With GGA-PBEsol, we obtain for F substituting for N in NbMoN2 (P63/mmc) (6.25% F) (remark: doubtful: the cells may differ in a second way, such as a distortion that only some of them made, so their differences needn't come from the stated change) a mean density of states in a window of roughly ±0.4 eV centred on E_F of 0.306 states/eV per atom.
Calculations on a neutral Zn-on-Cu antisite defect (Zn_Cu) (next to 10 Cu and 2 Zn) in Cu7Zn (Fm-3m) (32-atom cell) with HSE03 yield a mean density of states in a window of roughly ±0.4 eV centred on E_F of 0.225 states/eV per atom.
With HSE, we obtain for Sc6Sn2O (Fm-3m) a mean density of states in a window of roughly ±0.4 eV centred on E_F of 0.946 states/eV per atom.
With DFT-LDA, we obtain for SrMnGa2Ge (P2/m) a mean density of states in a window of roughly ±0.4 eV centred on E_F of 0.585 states/eV per atom, a spin polarization around the Fermi energy of 11.03 % and a maximum spin magnetic moment on a single atom of 0.247 μ_B.
With r²SCAN, we obtain for Nb8Ir (Fmmm) a mean density of states in a window of roughly ±0.4 eV centred on E_F of 0.837 states/eV per atom.
Calculations on a neutral Fe monovacancy (V_Fe) in FeRh2Al3 (P4/mmm) (24-atom cell) with HSE yield a mean density of states in a window of roughly ±0.4 eV centred on E_F of 0.162 states/eV per atom.
With r2SCAN+SOC, we obtain for SrPtAl6 (P4/mmm) a mean density of states in a window of roughly ±0.4 eV centred on E_F of 0.275 states/eV per atom.
Calculations on Co5Ni3Ag2 (P3m1) with PBEsol+SOC yield a mean density of states in a window of roughly ±0.4 eV centred on E_F of 1.038 states/eV per atom, a maximum spin magnetic moment on a single atom of 1.755 μ_B and a maximum absolute local orbital moment of 0.090 μ_B.
With rVV10, we obtain for Sb substituting for Se in 2H-TaSe2 (P63/mmc) (1 in 16) a mean density of states in a window of roughly ±0.4 eV centred on E_F of 0.703 states/eV per atom.
Calculations on Zn substituting for Fe (Zn_Fe) in BaFe4Sb12 (Im-3) (1 in 8) with GGA-PBEsol yield a mean density of states in a window of roughly ±0.4 eV centred on E_F of 0.451 states/eV per atom, a total magnetic moment per cell of 0.000 μ_B and a maximum spin magnetic moment on a single atom of 0.000 μ_B.
With r²SCAN, we obtain for a neutral Sb interstitial (Sb_i) in Zr10CrSb4As (C2) (32-atom cell) a mean density of states in a window of roughly ±0.4 eV centred on E_F of 0.694 states/eV per atom.
With DFT-LDA, we obtain for Cu2HgSnSe2Te2 (Fmm2) a mean density of states in a window of roughly ±0.4 eV centred on E_F of 0.218 states/eV per atom.